First-principles data

1. Nb3TiCN2 [Immm]: DFT (r2SCAN) intrinsic resistivity at 300 K 50.2 uOhm cm
2. TaWMo2As4 [Amm2]: DFT (PBEsol) intrinsic resistivity at 300 K 23.5 uOhm cm
3. SnV₄B₂Se [P-6m2]: DFT (r2SCAN) intrinsic resistivity at 300 K 33.2 uOhm cm
4. CuPdBa₂P₂ [P-6m2]: DFT (PBEsol) intrinsic resistivity at 300 K 29.2 uOhm cm